Cd8Zn4SeS7Te4 [P1] by PBE+D3 (remark: doubtful: it includes the strain energy of another functional's geometry) → energy relative to the composition-weighted average of Cd₂ZnSe₂Te and Cd₂ZnS₂Te in their Cm forms -3.265 meV/atom